DFT results

formula  symmetry  case  method  remark  result
BaMg2Pb2  P4/nmm  -  vdW-DF-C09  doubtful  density of states within about 0.4 eV of the Fermi level 0.246 states/eV per atom
WMoN2  P6_3/mmc, no. 194  substitutional C impurity at the N site, 1 of 16 replaced  GGA-PBEsol  -  density of states within about 0.4 eV of the Fermi level 0.354 states/eV per atom
cubic K2CrF6  -  -  LAK  doubtful  density of states within about 0.4 eV of the Fermi level 0.420 states/eV per atom; spin polarisation near the Fermi level 100 %
TiMo3N4  P-3m1  -  r²SCAN  -  density of states within about 0.4 eV of the Fermi level 0.377 states/eV per atom
Si2CGe  P3m1, no. 156  neutral Ge on the C site, 36-atom supercell  GGA-PBE  -  density of states within about 0.4 eV of the Fermi level 0.208 states/eV per atom
HfZrN2  R-3m, no. 166  substitutional Mo impurity at the Zr site, 1 of 7 replaced  GGA-PBEsol  -  density of states within about 0.4 eV of the Fermi level 0.334 states/eV per atom
WPO5  P4/nmm, no. 129  -  GGA-PBEsol  doubtful  density of states within about 0.4 eV of the Fermi level 0.375 states/eV per atom
Li4In2GaAs  C2/m, no. 12  -  GGA-PBEsol  -  density of states within about 0.4 eV of the Fermi level 0.289 states/eV per atom